First-principles data

crystal	space group	method	calculated bandgap energy [eV]
In$_3$GaAlAs$_5$	R3m	DFT-LDA	0.00